At the r²SCAN+rVV10 level, the (501) Cu2In2MgS5 surface [C222_1, orthorhombic] shows a surface energy of 0.72 J m-2.

At the DFT-r2SCAN level, H3InO3 [R-3, rhombohedral] shows a net magnetization of 0.00 μB per atom.

At the DFT-HSE06 level, Bi2O2(SeO4) [C2/c] shows an atomic volume of 14.4 Å³ per atom.

According to DFT-r2SCAN, the (10-12) FeGaMn surface [P6_3/mmc, hexagonal] has a surface energy of 1.59 J m-2.

According to r²SCAN+rVV10, MoPb31Se32 [I4/mmm, tetragonal] has a shear elastic modulus of 26 GPa and a Young's modulus E of 67 GPa.

At the HSEsol level, Mg2O3Zn [P-3m1, trigonal] shows a net magnetization of 0.00 μB per atom.

As measured, SiO2 (phase not stated) has a band gap of 9.0 eV (300 K). According to DFT-HSE06, SiO2 [Ibam] has a calculated electronic band gap of 7.62 eV.

According to DFT-r2SCAN, Be3Se4Zn [I-42m, tetragonal] has a volumetric mass density of 4.59 g/cm^3, an energy relative to competing phases of 15 meV atom⁻¹ and a cohesive energy of 3.77 eV atom⁻¹.

According to DFT-r2SCAN, the V_N[0] defect in N8Ti3Y5 [R-3m, rhombohedral] (in the nitrogen-rich limit) has a defect formation enthalpy ΔHf of 3.14 eV.

At the r²SCAN+rVV10 level, CaLiSb [F-43m, cubic] shows a volumetric mass density of 3.82 g/cm^3, an energy relative to competing phases of 176 meV atom⁻¹ and a cohesive energy of 3.15 eV atom⁻¹.

According to r²SCAN+rVV10, Bi8Ni3Y4 [P-4m2, tetragonal] has a volumetric mass density of 9.73 g/cm^3, an energy relative to competing phases of 40 meV atom⁻¹, a cohesive energy of 4.07 eV atom⁻¹ and a D(EF) of 0.49 per eV per atom.

According to r²SCAN+rVV10, Al15Ba2Mg2 [R-3m, rhombohedral] has a volumetric mass density of 3.19 g/cm^3, an energy relative to competing phases of 26 meV atom⁻¹, a cohesive energy of 3.51 eV atom⁻¹ and a D(EF) of 0.36 per eV per atom.

At the DFT-r2SCAN level, the (221) surface of IrGe32Si31 [P-43m] shows a surface energy of 1.44 J m-2.

According to DD-r²SCANH with spin-orbit coupling, Ba2GaHO14P4 [P-1, triclinic] has a DD-r²SCANH direct–fundamental gap difference Eg,dir − Eg of 0.22 eV.

At the DFT-PBEsol level, GeRuTi [Ima2, orthorhombic] shows a net magnetization of 0.00 μB per atom.

At the the study of adsorption in HSE06 (starting from r²SCAN's structures) level, the (0001) Al2B2BaO7 surface [R32, rhombohedral] (remark: at this coverage) shows an OH adsorption energy (HSE06) of 2.49 eV.

At the DFT-r2SCAN level, the (311) spinel CdSe4Y2 surface shows a surface energy of 0.63 J m-2.

At the DFT-r2SCAN level, the (100) CaNi4Sn2 surface [I4/mcm, tetragonal] (nonmagnetic calculation) shows a surface energy of 1.21 J m-2.

According to r²SCAN+rVV10, VWZr [Imma, orthorhombic] has a volumetric mass density of 10.42 g/cm^3, an energy relative to competing phases of 12 meV atom⁻¹, a cohesive energy of 6.50 eV atom⁻¹ and a D(EF) of 1.16 per eV per atom.

At the DFT-r2SCAN level, Ta3O8 [Pmma] shows a bulk modulus B of 190 GPa.

At the band alignment in G0W0 (on r²SCAN's bands) level, the (001) AgAl3P2Te2 surface [P-4m2, tetragonal] shows an IP (G0W0) of 4.94 eV and an EA (G0W0, most stable surface) of 3.36 eV.

At the DFT-r2SCAN level, the (010) SiCH4Br surface [Pbca, orthorhombic] shows a surface energy of 0.04 J m-2.

At the RPBE level, the (102) CaNi4P3 surface [P4/mmm, tetragonal] shows a RPBE-calculated adsorption energy E_ads for CO of -1.11 eV.

At the DFT-r2SCAN level, In4Rh2Sc5 [Pbam, orthorhombic] shows an E_f of -0.77 eV atom⁻¹.

According to DFT-r2SCAN, Cd7Tb2 [P-3m1, trigonal] (remark: 4f moments left out) has a net magnetization of 0.00 μB per atom.

At the DFT-r2SCAN level, CdNZr2 [P6_3/mmc, hexagonal] shows an atomic volume of 17.6 Å³ per atom.

According to DFT-HSE06, N4Sr3W [Pmn2_1, orthorhombic] has a calculated electronic band gap of 3.13 eV.

At the r²SCAN+rVV10 level, As2DyK3S8 [C2/c, monoclinic] shows an atomic volume of 26.6 Å³ per atom.

At the HSE06+D3 level, GeIn2Se [I-42d, tetragonal] shows a calculated smallest valence-to-conduction band separation at the same k-point of 0.61 eV, a calculated band gap including spin-orbit coupling of 0.51 eV, a volumetric mass density of 5.56 g/cm^3 and an energy relative to competing phases of 55 meV atom⁻¹.

At the DFT-r2SCAN level, BaKNi4P4 [P4/mmm, tetragonal] shows a bulk modulus B of 57 GPa.

At the DFT-PBEsol level, Ca4GaSn3 [Pmm2, orthorhombic] shows a bulk modulus B of 42 GPa.

According to r²SCAN+U, O5W2 [P2/m, monoclinic] has a volumetric mass density of 7.89 g/cm^3, an energy relative to competing phases of 46 meV atom⁻¹ and a D(EF) of 0.13 per eV per atom.